DFT results

r²SCAN+rVV10 run on a shorted capacitor of wurtzite Al0.67Sc0.33N (0001) between Ti-ended TiN(111) electrodes, 8 cation planes thick, ordered alloy with zigzag chains of the rarer cation, rock-salt TiN strained to fit the film, single domain, with Al in place of the metal of the electrode's first plane at its top interface, polarized toward the top interface, planes counted from the interface that the polarization points away from (remark: not checked against measurements; the electrode is strained by up to 5.6%) finished: average Bader charge of the cations in cation plane 1 = 2.14 e, average Bader charge of the cations in cation plane 2 = 2.23 e, average Bader charge of the cations in cation plane 3 = 2.23 e, average Bader charge of the cations in cation plane 4 = 2.23 e, average Bader charge of the cations in cation plane 5 = 2.22 e, average Bader charge of the cations in cation plane 6 = 2.22 e
r²SCAN+rVV10 run on (001)-oriented polar orthorhombic Hf0.5Zr0.5O2 (space group Pca2_1) between short-circuited nitrogen-terminated TiN(111) electrodes, 8 cation planes thick, ordered alloy, rock-salt TiN strained to fit the film, abrupt single-domain model, polarization counted from cubic fluorite, with 1/2 O added for each outermost cation at its top interface, polarized toward the top interface, planes counted from the interface that the polarization points away from (remark: not checked against measurements; an electrode reconstructed) finished: average Bader charge of the cations in cation plane 1 = 2.62 e, average Bader charge of the cations in cation plane 2 = 2.67 e, average Bader charge of the cations in cation plane 3 = 2.67 e, average Bader charge of the cations in cation plane 4 = 2.67 e, average Bader charge of the cations in cation plane 5 = 2.67 e, average Bader charge of the cations in cation plane 6 = 2.67 e